Zn3S2Te (No. 119) (+3.6% isotropic strain within the (001) plane) was studied in HSE06, where its atomic volume equals 23 Å³ per atom.